## non-crystalline SiO2, one Xe atom, at the migration bottleneck of one glass model, inside a ring with 7 Si and 7 O members, centred 2.07 Å from the nearest atom before gas insertion, tightest contact 2.79 Å from guest Xe to host O
PBE0-D3(BJ) on r²SCAN+rVV10 geometries results
remark: not checked against measurements; a learned potential made the glass
permeation activation energy E_P (maximum along the most favorable pathway through the glass, measured from the free gas): 2.66 eV
migration barrier from the lowest-energy site to the highest saddle point on the most favorable path through the glass: 2.85 eV